compound, symmetry, system, theory, remark, result
"SiCl4* on Co/Si-terminated CoSi(100) bearing 3.2 pre-adsorbed N,N′-dimethylacetamidinate (Me-amd) ligands per nm²", -, "1.56 nm² cell, Me-amd: N,N'-dimethylacetamidinate", optB88-vdW//rev-vdW-DF2, the same calculation in rev-vdW-DF2 missed its lab check on clean surfaces; the layer has a lower arrangement that the search missed, adsorbate binding energy (negative = attractive) -0.65 eV
C, Fd-3m, "W on C's site, charge -1, 1 unpaired electron", r2SCAN + T-matrix, "not checked against measurements; leaves out scattering by the defect's spin or reorientation; rough, as its electronic state depends on the k-points; the force constants are rough", "lowest-lying phonon scattering resonance frequency, phase-shift derived, sharp or broad 4.0 THz"
O vacancy occupied by a single H atom in amorphous In-Ga-Zn-O (In:Ga:Zn = 2:1:2), -, -, HSE06 (relaxed in HSE06), a learned potential made the glass; not checked against measurements; in r2SCAN it would probably ionise first at some sites, "site-to-site spread (SD) of the lowest single-jump barrier, metal-site H to OH, q = +1 0.27 eV"
hydroxylated α-Al2O3(0001) (15.3 bridging OH/nm²), -, "O atom (in a molecule with no bond to the surface; bonded to C; accepting 2 H bonds from O) of intact adsorbed 2,2,6,6-tetramethyl-3,5-heptanedione (enol), coverage 0.73 per nm²", PBEsol ΔSCF on r2SCAN+rVV10 geometries, not checked against measurements, core-level O 1s binding-energy shift (relative to O bonded to C in gaseous Hthd) -0.53 eV
β-Si3N4, P63/m, "C on Si's site next to Hf on Si's site, net spin 0 μB at charge -2 and 1 μB at charge -3", DFT (r2SCAN), it has rearranged away from the named sites; such values missed their lab check, emission FWHM at 0 K for hole capture in charge state -3 0.61 eV
amorphous phase of In-Ga-Zn-O with 1:3:2 cation stoichiometry, -, "O atom (bonded to 3 Ga and 1 Zn; 2.67 Å from the defect) at an O vacancy with one H 3.9 Å away (charge -1; as H on metal; the missing O was bonded to 1 Ga and 3 Zn; the metals nearest to the vacant site are Ga at 1.6 Å, Zn at 1.6 Å, Ga at 2.0 Å, Ga at 3.2 Å and Ga at 3.3 Å)", LAK on r2SCAN geometries, "such values missed their lab check; a learned potential made the glass; it may ionize in a larger cell; metals trap two of the electrons, and in HSE06 such forms are almost never as stable as charge +1", C_Q(¹⁷O) -2.18 MHz
Ru(10-10) with 1.1 F per nm² on its terrace, -, "etch step *RuF3 + *F → RuF4(g) (the Ru is an adatom, and takes F from the terrace), 0.92 nm² cell", rev-vdW-DF2//r2SCAN+rVV10, not checked against measurements; its electronic state is in doubt; r2SCAN+rVV10's magnetism here may be an artefact; the initial surface has a lower form, "energy of reaction to the adsorbed products, desorption energy not included -0.24 eV; reaction energy to the adsorbed product in its lowest form found -0.39 eV"
otherwise H-covered Si(110), -, "band of the antisymmetric Ge-H stretch of GeH3 bonded to Ge (2 modes per cell) at the reacting site after the step Ge2H6(g) → Ge2H5* + H* (at two bonded surface atoms (bare Si and bare Si)), 1.3 nm² cell", r2SCAN+rVV10, the product may have lower forms, ν̃_harm of the band's lowest-wavenumber component 2147 cm-1; highest harmonic normal-mode frequency within the band 2153 cm-1
Si-terminated HfSi(210) slab (bulk axes b < c < a) with adsorbed cyclic CH(SiI3)CHCHCHCH, -, -, detailed balance with unit sticking on rev-vdW-DF2, this method missed its lab check on binding energies, common logarithm of the desorption rate coefficient k_des in s⁻¹ at 200 °C -8.5; common logarithm of the desorption rate coefficient k_des in s⁻¹ at 300 °C -3.8; common logarithm of the desorption rate coefficient k_des in s⁻¹ at 400 °C -0.5
F⁻ attack on the germanium model cluster GeH2(GeH3)-GeH3 with Ge–Ge bond rupture in aqueous solution, -, "no further explicit waters, etchant at 1 mol/L, direct path with no adduct", ωB97M-V/SMD//B3LYP-D4, "this method missed its lab check; rough, as its top isn't a saddle; with so few waters the barrier may be far off; ωB97M-V's barriers for Ge and SiGe are far above those from measured etch rates", "gas-phase electronic energy term in the Gibbs free energy barrier ΔG‡ at 25 °C -103.4 kJ mol⁻¹; solvation contribution to the Gibbs free energy of activation (implicit solvent, 25 °C) 148.6 kJ mol⁻¹; ΔZPVE term in ΔG‡ (25 °C) -5.1 kJ mol⁻¹; thermal correction to ΔH‡ at 25 °C (ZPE not included) 1.8 kJ mol⁻¹; entropy correction (-TΔS) to the Gibbs activation energy at 25 °C 17.3 kJ mol⁻¹"
a parallel bilayer of CdBr2 in AbC AbC stacking, -, "sites lettered from the bottom, anions in capitals", DFT (LDA), not checked against measurements, VBM energy with the top-side vacuum level set to zero -7.201 eV; conduction band minimum relative to the top vacuum level -4.216 eV
2H-AlN, -, "Ta at the Al position (Ta_{Al}), charge -1, spin 3/2, about Cs symmetry, nucleus: Al with 4 N at 1.85 to 1.92 Å, 2.93 Å from the atom with the most spin, mean of 2 alike", PBEsol on HSE06 geometries, sensitive to the k-mesh; the isotropic part lacks core polarization, ²⁷Al isotropic hyperfine coupling constant 9.67 MHz; axial part b of the aluminum-27 hyperfine interaction (A∥ = A_iso + 2b) -0.32 MHz
the reaction NH3* + I* → NH2* + HI* on Al-terminated NiAl(100), -, -, rev-vdW-DF2, "this method missed its lab check; no saddle, and the path may rise further", "maximum energy along the proposed reaction path, relative to the separately adsorbed reactants 2.01 eV"
aqueous Hf–N bond cleavage by HF and H3O⁺ in the Hf(OH)3-NH2 cluster model of an oxidized hafnium nitride surface, -, "3 further explicit waters, etchant at 1 mol/L, its parts already together, a path on which the metal first binds the new group", LC-ωPBE-D3(BJ)/SMD//B3LYP-D4, "this method missed its lab check; the change with temperature is unreliable; the metal has fewer neighbors than in many solids, so may react far more easily than its film; the metal may hold too few waters; ωB97M-V's barriers on metals are below measured ones", "log₁₀(k_TST/s⁻¹) per bond (80 °C, [preassociated etchant] = 1 M) 6.1"
an extra Mo atom in borophosphosilicate glass with three B and two P to 14 Si, -, "charge +3, Fermi level at mid-gap, mean over cells' lowest sites", DFT (r2SCAN), not checked against measurements; the glass is a bond-switching model, solution energy with respect to elemental bulk Mo 6.72 eV; insertion energy relative to an isolated Mo atom 1.10 eV
reaction Co(tmeda)Cl2* → Co(CH3N(CH3)CH2CHN(CH3)CH3)Cl2* + H* on Si-terminated CoSi2(111) precovered with 16.1 Si per nm², -, "1.49 nm² cell, tmeda: tetramethylethylenediamine", r2SCAN+rVV10//rev-vdW-DF2, "the same calculation in rev-vdW-DF2 missed its lab check on clean surfaces' barriers; only an estimate, as no saddle converged; a reactant or product has no intact minimum", transition-state energy referenced to the vapor-phase reactant -0.86 eV
single Mo adatom on 1.5%-biaxially-tensile-strained monolayer WSe2, -, -, DFT-PBEsol, the same calculation in r2SCAN+rVV10 missed its lab check on barriers; a closer site of lower spin may have been missed, adatom migration barrier for hopping in the most favourable direction 0.223 eV
exit-channel complex of the protolysis GaF2I(g) + HI(g) → GaFI2(g) + HF(g), -, singlet, ωB97M-V//ωB97X-D3(BJ), not checked against measurements, ΔH(298 K) relative to separated reactants -73.5 kJ mol⁻¹
bare Rh(111) substrate, -, "ordered monolayer of the phosphonic acid C7H9O3P (R-PO(OH)2 → RPO3H* + ½ H2, R = benzyl), 4.6 molecules per nm², 2 per cell", rev-vdW-DF2, not checked against measurements, grafting energy per molecule from the vapour onto the ungrafted surface (favourable when negative) -1.68 eV; reaction energy per unit area relative to the uncoated surface and gas-phase molecules (negative = favorable) -7.7 eV/nm²; surface work function prior to functionalisation 5.46 eV
AsB, F-43m, "P_B at the As core of the 90° Shockley partial dislocation, Burgers vector 1/6⟨112⟩, line along ⟨110⟩, glide plane (111), core structure: glide set, with the double-period reconstruction, one defect per 13.5 Å of line", HSE06 on r2SCAN geometries, not checked against measurements; an electronic state is unsure, "lowest-formation-energy charge state in the dislocation core, EF − EV = 46% of Eg -2 e; ground-state charge of the defect in bulk material away from the dislocation, Fermi level 46% of the gap above the valence band edge 2 e; charge transition level ε(+2/+1) in the bulk, relative to the VBM 1.01 eV; charge transition level ε(+1/0) in the bulk, relative to the VBM 1.43 eV"
amorphous phase of In-Ga-Zn-O with 1:2:1 cation stoichiometry, -, "Ga atom (bonded to 4 O at 1.82 to 1.92 Å) (the lower in coupling of 2 such), defect-free, quenched sample 6", LAK on r2SCAN geometries, "such values missed their lab check; a learned potential made the glass; the sign means little, as η is near 1", ⁷¹Ga C_Q 11.6 MHz
"bixbyite Y2O3(111) with 3.1 bridging OH nm⁻², after Br substitution of 3.1 OH nm⁻²", -, "removal of one surface atom as YBr3(g), 1.94 nm² cell", rev-vdW-DF2//r2SCAN+rVV10, not checked against measurements; an upper bound, "lowest-energy removal cost among the sites examined, any ligands taken off the surface 7.72 eV"
a single Y adatom on Au(100), -, -, r2SCAN+rVV10, "the adatom is metastable, as it's lower once it enters or rearranges the surface", "minimum adatom–Au distance in the ground-state adsorption geometry 2.75 Å; height h at the preferred adsorption site, above the top atom of the clean surface 1.65 Å; Bader charge at the most stable site 1.76 e; abs(ms) of the adatom from Hirshfeld partitioning, lowest-energy adsorption site 0.00 μ_B"
α-quartz O2Si, -, "Li–Al defect pair (Li_{i}–Al_{Si}), charge +1, spin 1/2, about C1 symmetry, nucleus: Si with 4 O at 1.59 to 1.69 Å, 1.69 Å from the atom with the most spin", PBEsol on HSE06 geometries, "HSE06, which gave the structure, may spread the hole too far; the isotropic part lacks core polarization", ²⁹Si Fermi contact term 21.2 MHz; axial component b of the ²⁹Si hyperfine tensor (A∥ = a + 2b) 0.17 MHz